Computed values

Formula & Symmetry & Case & Method & Remark & Result \\
\hline
Ta(CH3O)2(NH2)* → Ta(CH3O)(NH2)* + CH3O* on the N-terminated ε-TaN(10-11) surface & - & - & r2SCAN+rVV10//rev-vdW-DF2 & the same calculation in rev-vdW-DF2 missed its lab check & activation energy (E_a) relative to the adsorbed reactant state 0.53 eV \\
HfZrO4 & Pc & Mg on Hf's site next to Ti on Hf's site, an ordered alloy, in its lowest form at each charge & hybrid DFT (HSE06) & the pair may not be bound; the supercell may bias an open shell's anisotropy; not checked against measurements & shift of the defect formation energy on -1.5% hydrostatic volume change, q = -3, Fermi level pinned at the valence band maximum 59 meV; shift of the defect formation energy on +1.5% hydrostatic volume change, q = -3, Fermi level pinned at the valence band maximum -67 meV; E_form(ε_biax = -2%) − E_form(ε_biax = 0), (001) plane, q = -3, E_F = E_V -52 meV; E_form(ε_biax = +2%) − E_form(ε_biax = 0), (001) plane, q = -3, E_F = E_V -103 meV; change in defect formation energy at -1% strain under uniaxial stress along [100], charge state -3, Fermi level at the VBM -61 meV; change in defect formation energy at +1% strain under uniaxial stress along [100], charge state -3, Fermi level at the VBM 40 meV \\
w-aluminium nitride & - & substitutional Co impurity at the Al site (Co_Al), charge -2, spin 1, about C1 symmetry, nucleus: Al with 4 N at 1.81 to 1.94 Å, 3.01 Å from the atom with the most spin & PBEsol on HSE06 geometries & - & ²⁷Al C_Q -7.71 MHz; spin density integrated over the atom's Voronoi cell -0.004 electrons \\
tetragonal SrTiO3 & I4/mcm & Pt on Ti's site, net spin 0 μB at charge 0 and 1 μB at charge -1 & DD-r2SCAN + one-dimensional multiphonon theory with HSE06 coupling & depends on the cell's size; may include a distortion of the host itself; other routes probably dominate; such values missed their lab check badly, and real capture can be far faster & hole capture cross-section σ_p at 300 K via direct multiphonon emission, defect charge q = -1 before capture 3e-23 cm² \\
TiAlN2 & I41/amd & Sb migration by the vacancy mechanism, an ordered alloy, on N's site, paired with a vacancy of N & DFT (r2SCAN) & - & Bader atomic charge of antimony in the transition-state configuration -1.53 e; local magnetic moment on Sb in the transition state 0 μ_B; saddle-point relaxation volume 28.8 Å^3; shortest Sb–Al separation in the transition-state geometry 2.34 Å; shortest Sb–Ti separation in the transition-state geometry 2.44 Å; shortest Sb–N separation in the transition-state geometry 2.84 Å \\
baddeleyite-type hafnium dioxide & - & Sr–vacancy complex (Sr_Hf–v_O), charge 0, on the O site with 3 Hf at 2.04 to 2.14 Å & DFT (r2SCAN) & such values missed their lab check, which had only other elements; the frozen core may make Hf's shifts 10 to 20% too large & Hf 4f XPS binding energy shift from the pristine host (initial-state approximation, one atom 2.8 Å away from the defect center) -0.07 eV; Hf 4f XPS binding energy shift from the pristine host (initial-state approximation, one atom 3.0 Å away from the defect center) 0.28 eV; Hf 4f XPS binding energy shift from the pristine host (initial-state approximation, one atom 3.8 Å away from the defect center) -0.18 eV \\
gas-phase ligand-exchange TS for PtCl2(CO)2 + Ga(CH3)3 → Pt(CH3)Cl(CO)2 + Ga(CH3)2Cl & - & singlet path & ωB97X-D3(BJ) & - & imaginary frequency magnitude 158 1/cm; total Hirshfeld charge of the reactant 1 fragment 0.16 e \\
amorphous mixed oxide of indium, gallium and zinc in the atomic proportions 1:3:6 & - & O atom (bonded to 2 Ga and 1 Zn at 1.82 to 1.89 Å), defect-free, quenched sample 6 & r2SCAN with semicore states & such values missed their lab check; a learned potential made the glass & nuclear quadrupole coupling constant C_Q of ¹⁷O 4.60 MHz \\
substitutional Ga on the Al site near the interface of Al2O3 on GaN(0001) & - & 4.8 Å into the amorphous Al2O3 from interface 1, the Ga face, (0001), of GaN against Al2O3, at a site bonded to 4 O & HISS & one site in one model; shallow levels aren't counted & equilibrium charge state with E_F = E_VBM of GaN 0.00 e; equilibrium charge state with E_F at the conduction band edge of GaN -2 e \\
amorphous mixed oxide of indium, gallium and zinc in the atomic proportions 1:3:2 & - & O atom (neighbours Zn at 1.86 Å (which has 2 O), Ga at 1.87 Å (5 O), Zn at 1.97 Å (4 O); 1.79 Å from the defect) at an O vacancy with one H 3.9 Å away (charge 0; as H on metal; the missing O was bonded to 2 Ga and 1 Zn; the metals nearest to the vacant site are Zn at 1.4 Å, Ga at 1.9 Å, Ga at 2.3 Å, Zn at 3.1 Å and Zn at 3.7 Å) & HSE06 on r2SCAN geometries & not checked against measurements; a learned potential made the glass; this form is never the stable one in HSE06 & oxygen-17 isotropic hyperfine coupling (HFC) -33.1 MHz; smallest-magnitude principal component of the oxygen-17 hyperfine interaction -19.6 MHz; intermediate-magnitude principal component of the oxygen-17 hyperfine interaction -20.3 MHz; largest-magnitude ¹⁷O A-tensor principal component -59.4 MHz \\
Ru(Me-amd)2(CO)2 adsorbed on Ru(0001) precovered with 23.9 B per nm² & - & 1.59 nm² cell, Me-amd: N,N'-dimethylacetamidinate & rev-vdW-DF2 & the surface itself rearranges; the search may have missed a lower arrangement of the layer & net charge of the adsorbed species by Bader analysis -1.35 e; adsorption-induced work function change -1.19 eV; highest harmonic vibrational frequency of the adsorbate 3050 1/cm \\
oxidative addition reaction Co(CH2CHCH2)(CO)2 + HI → CoH(CH2CHCH2)I(CO)2 in the gas phase & - & - & CCSD(T)//ωB97X-D3(BJ) & the same calculation in ωB97M-V missed its lab check on activation energies; a large T1 diagnostic; its basis overbinds saddles with such heavy atoms, so the barrier is probably too low & singlet TS enthalpy at 298 K with respect to the isolated reactants (step 2 of 2) -35.2 kJ/mol \\
indium monoantimonide-I & - & substitutional Mn impurity at the In site (Mn_In) & r2SCAN+rVV10 & - & number of unpaired electrons in the -1 charge state 5; local magnetic moment on the Mn atom in charge state -1, within its PAW sphere 4.27 μ_B \\
α-cristobalite SiO2(101) with 4.9 single silanols per nm² & - & band of the Hf-C stretch of CH3 bonded to Hf (mixed with the torsion of OH bonded to Si; one mode per cell) at the reacting site after the step O-H* + Hf(MeCp)2Me(OMe) → O-Hf(MeCp)2Me* + MeOH, 1.6 nm² cell & r2SCAN+rVV10 & not checked against measurements; the product may have lower forms & IR intensity per cell with the field normal to the surface 8.1 km/mol \\
hafnium-doped GeO2 in the rutile (P42/mnm) structure (Hf on 6.25% of Ge sites, 2.2×10²¹ Hf atoms per cm³) & - & periodic array of neutral dopants, at the undoped r2SCAN lattice, no spin-orbit coupling & DFT (r2SCAN) & not checked against measurements & change in VBM energy due to doping, with the host atom cores as reference -0.017 eV; unfolded spectral weight of the valence band maximum 99 %; hafnium character of the valence band edge 0.1 %; change in CBM energy due to doping, with the host atom cores as reference 0.299 eV; CBM spectral weight 91 %; percentage contribution of hafnium to the conduction band minimum (CBM) 0.8 % \\
C-substituted InAlP2 (P-4m2, 3.12% of In atoms replaced, dopant density 3.4×10²⁰ cm⁻³) & - & ordered alloy, periodic array of neutral dopants, at the undoped r2SCAN lattice, site symmetry m, no spin-orbit coupling & TASK on r2SCAN geometries & not checked against measurements; another form is close in energy, and other methods may prefer it & theoretical mean position of the lowest impurity band in the minority spin channel within the gap above E_VBM 1.63 eV; theoretical bottom of the lowest minority-spin dopant-induced band in the gap, with respect to the VBM 1.54 eV; theoretical lowest spin-minority gap impurity band, upper edge above the VBM 1.67 eV; occupancy f of the lowest minority-spin impurity band (IB) in the gap 0.0 %; C-projected weight of the lowest spin-minority gap impurity band 37 %; weight of the lowest minority-spin in-gap impurity band on the atoms neighboring C 22 % \\